Computed values

HSE predicts that oxygen at an interstitial site near the junction of orthorhombic-phase Hf₀.₅Zr₀.₅O₂(100) and amorphous SiO₂ (5.6 Å into the orthorhombic Hf0.5Zr0.5O2 from interface 2, bonded to 2 Hf + 1 O at charge 0, bonded to 2 Hf + 1 Zr at charge -2) (remark: one site in one model; this method missed its lab check) has a CTL (0/-2) relative to the o-Hf₀.₅Zr₀.₅O₂ VBM of 2.32 eV, a depth of the (0/-2) trap level below the conduction band edge of orthorhombic Hf₀.₅Zr₀.₅O₂ of 3.25 eV, a thermodynamic transition level ε(0/-2) relative to the valence band maximum of amorphous SiO₂ of 2.69 eV and a (0/-2) charge transition level below the CBM of amorphous SiO₂ of 4.78 eV.

HSE gives interstitial H near the interface of orthorhombic Hf0.5Zr0.5O2(100) on amorphous Al2O3 (0.9 Å into the orthorhombic Hf0.5Zr0.5O2 from interface 2, bonded to 1 O at charge +1, bonded to 1 Al + 1 Hf + 1 Zr at charge -1) (remark: one site in one model; this method missed its lab check) a CTL (+1/-1) relative to the o-Hf₀.₅Zr₀.₅O₂ VBM of 3.73 eV, a depth of the (+1/-1) trap level below the conduction band edge of orthorhombic Hf₀.₅Zr₀.₅O₂ of 1.83 eV, a thermodynamic transition level ε(+1/-1) relative to the valence band maximum of amorphous Al₂O₃ of 3.24 eV and a (+1/-1) charge transition level below the CBM of amorphous Al₂O₃ of 2.20 eV.